Calculations on ScCo₄Zn₈ (I4/mmm) with r2SCAN yield an atomic volume of 13.6 Å3/atom.

With r2SCAN, we obtain for CaPd₂Cu₃ (P6/mmm) an enthalpy of formation of -0.35 eV/atom.

With r2SCAN, we obtain for Fe3AlSi2 (P6/mmm) a calculated density of 5.15 g/cc, a signed distance to the hull of all other phases (positive above) of 84 meV/atom, an E_coh of 4.69 eV/atom and a density of states at the Fermi energy of 0.28 per eV per atom.

Calculations on MgZr3C2 (P63/mmc) with r2SCAN yield an enthalpy of formation of -0.71 eV/atom.

With HSE06, we obtain for perovskite calcium metaplumbate an enthalpy of formation of -1.73 eV/atom.

Calculations on AgMg₂GaS₄ (Pmn2₁) with HSE06 yield an atomic volume of 22.3 Å3/atom.

Calculations on Lu2MgSe4 (Fd-3m) with r2SCAN yield an atomic volume of 26.8 Å3/atom.

With r2SCAN+rVV10, we obtain for ScSbTe3 (P21/m) a G of 18 GPa and a Young's modulus (Y) of 46 GPa.